{"compound": "monoclinic LiCrGe2O6", "space_group": "#15", "system": "start: r²SCAN", "method": "G₀W₀@r2SCAN", "r2SCAN+G0W0 band gap [eV]": 4.49, "minimum spin-conserving direct band gap (r2SCAN+G0W0) [eV]": 4.58, "CBM spin splitting (G0W0, r²SCAN starting point) [eV]": 0.19, "spin splitting ΔE_VBM (G₀W₀/r²SCAN) [eV]": 1.86}